First-principles data

- the reaction MoO(C2H5)Cl3* → MoO(C2H4)Cl3* + H* on Mo(110): rev-vdW-DF2 (remark: this method missed its lab check; only an estimate, as no saddle converged) forward activation barrier from the adsorbed reactant 0.02 eV
- LaAuAl in Pnma, structure optimized with r2SCAN, axes chosen so that a > c > b: PBEsol + Boltzmann transport with a constant mean free path (remark: the same calculation in r2SCAN missed its lab check) Hall carrier concentration n_H at 295 K (from the magnitude of the mean R_H) 17.7 ×10²² cm⁻³, Hall mobility μ_H at 295 K per nanometer of mean free path 0.196 cm²/(V s)